Formula, Symmetry, Case, Theory, Remark, Result
CsEuGa4H4, P2/m, -, r²SCAN, -, DOS(EF) 0.362 states/eV per atom; spin polarisation near the Fermi level 59.47 %; largest atomic spin magnetic moment 6.550 μ_B
In12P6As3BiSb2, P1, -, PBE, doubtful: it includes the strain energy of another functional's geometry, ΔHf -0.16 eV/atom
Ni5Co5HfCa, Cmm2, -, PET-OMat-S (machine-learned potential), -, ΔHf -0.06 eV/atom
ordered In0.5Ga0.5Sb, P3m1, -, PET-OMat-S (machine-learned potential), -, elastic constant C44 17.82 GPa
Ge9Si, I-4m2, +3.6% shear strain between [001] and [100], GFN1-xTB (tight binding), -, min. optical phonon freq. at Γ (imag. as negative) 49.71 1/cm
Al5Ag3, Amm2, +1.5% uniaxial strain along [001], PBEsol, -, longest Al–X distance (X = first-shell neighbor) 2.891 Å; mean ε_trans -0.553 %
NbBiBr8, C2/m, -1.5% biaxial strain in the (001) plane, PBE+D3(BJ), -, calculated bandgap energy 0.45 eV
ordered Zr0.5Ti0.5N, P2/m, +1.2% uniaxial strain along [001], PBEsol, -, longest Ti–X distance (X = first-shell neighbor) 2.178 Å; mean ε_trans -0.332 %